Simulation summary

Q: What does r2SCAN ΔSCF on HSE06 geometries give for a Hf atom (bonded to 3 O at 1.97 to 2.11 Å and 3 N at 2.24 to 2.31 Å; 0.5 Å into the amorphous HfO2 from the interface at the N face (000-1) of GaN) in a stack of HfO2 on GaN(0001) (remark: atoms' shifts narrowly missed their lab check; one small model of the interface; the frozen core made Hf's shifts 21% too large in test molecules)?
A: The Hf 4f XPS peak shift towards higher binding energy from the average position inside the amorphous HfO2 is -0.29 eV.

Task: estimate the RPA@PBEsol//r2SCAN+rVV10 result for hydroxylated wurtzite ZnO(0001) (5.6 bridging OH per nm²) with adsorbed SiH4 (adsorbed as the whole molecule, 0.92 per square nanometre) (remark: not checked against measurements; the slab has an unscreened polarization field; at best metastable, as a reacted form is lower in r2SCAN+rVV10; a bond of the surface opens).
Answer: energy of adsorption, negative when adsorption is favorable -0.36 eV

Q: What does RPBE-D3//r2SCAN+rVV10 give for SiH2I2 adsorbed on Si0.5Ge0.5(100)-(2×1), with one H on each dimer atom (coverage 0.82 per nm², intact) (remark: not checked against measurements; one random arrangement of the alloy)?
A: The energy of adsorption, negative when adsorption is favorable is -0.40 eV.

Q: What does RPBE + transition-state theory with r2SCAN vibrations give for Re2Al in I4/mmm, tetragonal (0.2 atomic percent excess rhenium) (remark: the same calculation in r2SCAN missed its lab check on diffusion in compounds; a lower path may exist)?
A: The E_a(Re, ∥ c, 300 °C) for net transport, non-tracer is 5.93 eV, the base-10 logarithm of the net-transport diffusion coefficient of rhenium along [001], as distinct from its tracer value, in cm²/s at 100 °C is -80.8, the base-10 logarithm of the net-transport diffusion coefficient of rhenium along [001], as distinct from its tracer value, in cm²/s at 300 °C is -53.1 and the base-10 logarithm of the net-transport diffusion coefficient of rhenium along [001], as distinct from its tracer value, in cm²/s at 400 °C is -45.3.

Task: estimate the r2SCAN with semicore states result for a Ga atom (bonded to 5 O at 1.85 to 2.08 Å) in amorphous Ga-Zn-O with Ga:Zn = 2:1 (defect-free quenched configuration #1) (remark: such values missed their lab check; a learned potential made the glass).
Answer: nuclear quadrupole coupling constant C_Q of ⁷¹Ga 16.7 MHz

Q: What does rev-vdW-DF2 give for the reaction Hf(cyclo[CCHCHCHCH])* → Hf* + cyclo[CCHCHCHCH]* on Si-terminated HfSi(210) (axes b < c < a) (remark: this method puts whole depositions too far uphill)?
A: The reaction energy for separately adsorbed reactants and products is 1.18 eV.

Q: What does ωB97M-V//ωB97X-D3(BJ) give for the reaction CHF2CF2CH2F(g) + e⁻ → CH2FCF2(g) + CHF2⁺(g) + 2e⁻ (parent molecule: 1,1,2,2,3-pentafluoropropane)?
A: The thermodynamic energy threshold E_thr at 0 K is 12.57 eV.

Task: estimate the HSE06 on r2SCAN geometries result for a Ga atom (with a share of the trapped electrons; neighbours O at 1.89, 1.90 and 1.91 Å; nearest metal Ga at 2.37 Å; 2.28 Å from the defect) at interstitial H (charge -1; as a hydroxyl; nearest metals Ga at 2.3 Å, Ga at 2.6 Å, In at 2.9 Å, Ga at 2.9 Å and Zn at 3.0 Å) in amorphous InGaZnO4 (cooled at 270 K/ps) (remark: such values missed their lab check; a learned potential made the glass; metals trap two of the electrons, and in HSE06 such forms are almost never as stable as charge +1; includes a lasting rearrangement of the glass).
Answer: nuclear quadrupole coupling constant C_Q of ⁷¹Ga -18.8 MHz and electric field gradient asymmetry parameter 0.30